Compound; Symmetry; Theory; Atomic volume [A^3/atom]
Hg₂Cd₂S₃Se; Pmm2, #25; DFT (r2SCAN); 26.6
MoZr2TiN2; Amm2; DFT-PBEsol; 13.8